First-principles data

amorphous In-Ga oxide (In:Ga = 1:5), O atom (bonded to 3 Ga; 2.58 Å from the defect) at interstitial H (charge -1; as H on metal; nearest metals Ga at 1.6 Å, Ga at 1.7 Å, Ga at 2.7 Å, Ga at 3.1 Å and Ga at 3.1 Å) by r2SCAN meta-GGA (remark: such values missed their lab check; a learned potential made the glass; usually not the lowest form at this charge) -> quadrupole coupling C_Q of ¹⁷O 4.22 MHz, field-gradient asymmetry η 0.52
amorphous mixed oxide of indium, gallium and zinc in the atomic proportions 2:3:1, O atom (bonded to 2 In, 1 Ga and 1 Zn; 3.31 Å from the defect) at interstitial H (charge +1; as a hydroxyl; nearest metals Ga at 2.4 Å, Ga at 2.7 Å, Ga at 2.7 Å, Ga at 3.4 Å and In at 3.5 Å) by r2SCAN meta-GGA (remark: such values missed their lab check; a learned potential made the glass) -> quadrupole coupling C_Q of ¹⁷O -3.67 MHz, field-gradient asymmetry η 0.44
amorphous Ga-Zn oxide (Ga:Zn = 5:1), O atom (neighbours Ga at 1.82 Å (which has 4 O), Ga at 1.90 Å (3 O), Zn at 1.98 Å (4 O); 2.97 Å from the defect) at an O vacancy with one H 2.1 Å away (charge -1; as H on metal; the missing O was bonded to 3 Ga; the metals nearest to the vacant site are Ga at 1.5 Å, Ga at 1.6 Å, Ga at 2.1 Å, Ga at 3.2 Å and Zn at 3.3 Å) by LAK on r2SCAN geometries (remark: such values missed their lab check; a learned potential made the glass; metals trap two of the electrons) -> quadrupole coupling C_Q of ¹⁷O 4.89 MHz, field-gradient asymmetry η 0.30